Calculated properties

With HSE06 on r²SCAN geometries, we obtain for an O atom (bonded to 1 In, 1 Ga and 1 Zn; to 1 In, 2 Ga and 1 Zn without the defect; 2.78 Å from the defect) at an O vacancy holding one H (charge -1; as H on metal; the missing O was bonded to 3 In and 1 Ga; nearest metals In at 2.1 Å, In at 2.3 Å, Ga at 2.4 Å, In at 2.6 Å and Ga at 3.7 Å) in amorphous InGaZnO₄ (a-InGaZnO₄) (remark: such values missed their lab check; a learned potential made the glass; metals trap two of the electrons, and in HSE06 such forms are almost never as stable as charge +1) a ¹⁷O C_Q of 4.56 MHz.